formula	case	theory	remark	result
gas-phase reaction C6H5NH2 + SiF(OSiH3)3 → HF + Si(OSiH3)3(NHC6H5)	second reactant: a molecular model of a fluoride; surface modeled: silica	ωB97M-V//ωB97X-D3(BJ)	not checked against measurements	H(TS) − H(separated reactants) at 298 K on the singlet (S = 0) surface 85.8 kJ mol⁻¹
gas-phase reaction MoHF4 → MoF3 + HF	-	ωB97M(2)//PBE0-D3(BJ)	not checked against measurements; the products need a change of spin	ΔH‡ (298 K), one step 152.3 kJ mol⁻¹
gas-phase reaction Mo(O)HBr3 → MoOBr2 + HBr	-	PBE0-D3(BJ)//ωB97M-V	not checked against measurements; the products need a change of spin	ΔH‡ (298 K), one step 78.2 kJ mol⁻¹
the gas-phase abstraction GeH4 + H → GeH3 + H2	-	r²SCAN-D4//ωB97X-D3(BJ)	the same calculation in ωB97M-V missed its lab check on activation energies	ΔH‡(298 K) relative to separated reactants on the doublet surface -13.8 kJ mol⁻¹
bimolecular oxidative-addition reaction between Rh(CH$_{2}$CHCH$_{2}$)(CO)(g) and CH$_{3}$CH$_{2}$I(g) producing Rh(CH$_{2}$CHCH$_{2}$)(C$_{2}$H$_{5}$)I(CO)(g)	-	PW6B95-D3(BJ)//ωB97X-D3(BJ)	the same calculation in ωB97M-V missed its lab check on activation energies; backside and radical paths weren't searched	H(TS) − H(separated reactants) at 298 K on the singlet (S = 0) surface -32.9 kJ mol⁻¹
gas-phase reaction GaH3 → GaH + H2	-	CCSD(T)//PBE0-D3(BJ)	not checked against measurements	ΔH‡ (298 K), one step 229.8 kJ mol⁻¹
gas-phase reaction Al(N(CH3)2)2(dmap) → Al(CH3N(CH3)CH2CH(CH2)O)(N(CH3)2) + HN(CH3)2	dmap: 1-dimethylamino-2-propoxide	RPBE//PBE0-D3(BJ)	the same calculation in ωB97M-V missed its lab check on main-group barriers	enthalpy of activation at 298 K for a single step 207.5 kJ mol⁻¹
gas-phase reaction Sb(NMe2)3 + NH3 → Sb(NH2)(NMe2)2 + HNMe2	-	ωB97M(2)//PBE0-D3(BJ)	not checked against measurements; the barrier from the reactants' complex may be much higher	single-step enthalpy of the transition state relative to separated reactants at 298 K 77.0 kJ mol⁻¹
gas-phase reaction Hf(N(CH3)2)3Cp + HOSiH2OSiH2OH → Hf(OSiH2OSiH2OH)(N(CH3)2)3 + CpH	second reactant: a molecular model of a pair of neighbouring silanols; surface modeled: silica	ωB97M-V//ωB97X-D3(BJ)	not checked against measurements; a proton relay through the neighboring OH wasn't searched, and can be far lower; another of the model's groups binds in the highest saddle, which may lie too low	H(TS) − H(separated reactants) at 298 K on the singlet (S = 0) surface 10.3 kJ mol⁻¹
gas-phase reaction Hf(NMe2)3(NEt2) → Hf(NHEt)(NMe2)3 + C2H4	-	ωB97M-V//PBE0-D3(BJ)	not checked against measurements	ΔH‡ (298 K), one step 273.7 kJ mol⁻¹; Gibbs free energy of activation at 298 K and 1 bar (one step) 275 kJ mol⁻¹; Gibbs free energy of activation at 500 K and 1 bar (one step) 275 kJ mol⁻¹; Gibbs free energy of activation at 700 K and 1 bar (one step) 275 kJ mol⁻¹
gas-phase protolysis Pt(CH3)2(cod) + HI → Pt(CH3)(cod)I + CH4	cod: 1,5-cyclooctadiene	r²SCAN-D4//ωB97X-D3(BJ)	the same calculation in ωB97M-V missed its lab check on activation energies	H(TS) − H(separated reactants) at 298 K on the singlet (S = 0) surface 7.7 kJ mol⁻¹
gas-phase reaction SnMe3(NEt2) → SnHMe3 + EtN=CHMe	-	r²SCAN-D4//PBE0-D3(BJ)	not checked against measurements	ΔH‡ (298 K), one step 221.0 kJ mol⁻¹
the gas-phase reaction CH2NH → HCN + H2	-	ωB97M-V//PBE0-D3(BJ)	this method missed its lab check on main-group barriers	enthalpy of activation at 298 K for a single step 403.9 kJ mol⁻¹
gas-phase reaction Hf(iPr)Cl3 → HfHCl3 + propene	-	PBE0-D3(BJ)	not checked against measurements; the saddle lies below the separated products	ΔH‡ (298 K), one step 126.5 kJ mol⁻¹; S$_{TS}$ − S$_{reactants}$ at 298 K and 1 bar, single step -14 J/(mol K)
gas-phase reaction ZrI4 + H2O → ZrI3(OH) + HI	-	ωB97M(2)//PBE0-D3(BJ)	not checked against measurements; the barrier from the reactants' complex may be much higher	single-step enthalpy of the transition state relative to separated reactants at 298 K 29.9 kJ mol⁻¹
gas-phase reaction BMe2(NHEt) → BHMe2 + HN=CHMe	-	ωB97M-V//PBE0-D3(BJ)	not checked against measurements	ΔH‡ (298 K), one step 229.2 kJ mol⁻¹; Gibbs free energy of activation at 298 K and 1 bar (one step) 234 kJ mol⁻¹; Gibbs free energy of activation at 500 K and 1 bar (one step) 236 kJ mol⁻¹; Gibbs free energy of activation at 700 K and 1 bar (one step) 238 kJ mol⁻¹
gas-phase reaction CoCp(CO) + C6H5OH → CoH(OC6H5)Cp(CO)	second reactant: a molecular model of a phenolic hydroxyl; surface modeled: an oxidised carbon mask, or a resist	r²SCAN-D4//ωB97X-D3(BJ)	not checked against measurements	enthalpy barrier at 298 K with respect to the free reactants on the triplet potential energy surface 84.3 kJ mol⁻¹
gas-phase reaction ScH3 + NH3 → ScH2(NH2) + H2	-	ωB97M(2)//PBE0-D3(BJ)	not checked against measurements; the reactants first form a complex; the barrier from the reactants' complex may be much higher	single-step enthalpy of the transition state relative to separated reactants at 298 K -76.3 kJ mol⁻¹
gas-phase reaction AlCl3 + H2S → AlCl2(SH) + HCl	-	ωB97M(2)//ωB97M-V	not checked against measurements; the saddle lies below the separated products; the barrier from the reactants' complex may be much higher	single-step enthalpy of the transition state relative to separated reactants at 298 K 17.6 kJ mol⁻¹
gas-phase oxygen transfer Rh(acac) + N2O → RhO(acac) + N2	acac: acetylacetonate	ωB97M-V//ωB97X-D3(BJ)	this method missed its lab check on activation energies; a ground state's spin is unsure	enthalpy barrier at 298 K with respect to the free reactants on the triplet potential energy surface 44.7 kJ mol⁻¹
gas-phase reaction Li(OEt) → LiH + MeCHO	-	r²SCAN-D4//PBE0-D3(BJ)	not checked against measurements; the saddle lies below the separated products	ΔH‡ (298 K), one step 132.6 kJ mol⁻¹
the gas-phase ligand exchange MoH2Cp2 + AlI3 → MoHCp2I + AlHI2	-	r²SCAN-D4//ωB97X-D3(BJ)	not checked against measurements; the saddle lies below the separated products	H(TS) − H(separated reactants) at 298 K on the singlet (S = 0) surface 20.8 kJ mol⁻¹
gas-phase reaction PdCp(allyl) + H2O → Pd(allyl)(OH) + CpH	-	CCSD(T)//PBE0-D3(BJ)	not checked against measurements; the saddle lies below the separated products; the barrier from the reactants' complex may be much higher	single-step enthalpy of the transition state relative to separated reactants at 298 K 79.0 kJ mol⁻¹
the gas-phase reaction Al(CH3CH(CH3)O)(CH3)2 → AlH(CH3)2 + CH3C(CH3)O	-	ωB97M(2)//PBE0-D3(BJ)	the same calculation in ωB97M-V missed its lab check on main-group barriers; the saddle lies below the separated products	enthalpy of activation at 298 K for a single step 137.3 kJ mol⁻¹